DFT results

Compound  Case  Method  Remark  Result
a-InGaZnO (In:Ga:Zn = 2:3:1)  hydroxyl's O at an O vacancy holding two H (charge +2)  LAK ΔSCF on r²SCAN geometries  a learned potential made the glass; some sites include a lasting rearrangement of the glass  1-standard-deviation spread of the O 1s XPS chemical shift over 8 sites 0.33 eV
a-InGaZnO (In:Ga:Zn = 2:2:1)  hydroxyl's O at interstitial H (charge -1; with two electrons trapped on metals)  HSE06 ΔSCF on r²SCAN geometries  a learned potential made the glass; some sites may ionize in a larger cell; some sites aren't minima in HSE06; some sites include a lasting rearrangement of the glass; most sites are probably less stable than at charge +1  1-standard-deviation spread of the O 1s XPS chemical shift over 33 sites 0.51 eV
amorphous In-Zn oxide (In:Zn = 5:1)  O atom (of those within 4 Å) whose 1s level changes most at an O vacancy (charge +2)  LAK ΔSCF on r²SCAN geometries  not checked against measurements; a learned potential made the glass; some sites aren't minima in HSE06; some sites include a lasting rearrangement of the glass  1-standard-deviation spread of the O 1s XPS chemical shift over 34 sites 0.38 eV
amorphous oxide of In and Zn in the atomic ratio 1:3  hydroxyl's O at interstitial H (charge +1)  r²SCAN ΔSCF  a learned potential made the glass; some sites include a lasting rearrangement of the glass  1-standard-deviation spread of the O 1s XPS chemical shift over 31 sites 0.42 eV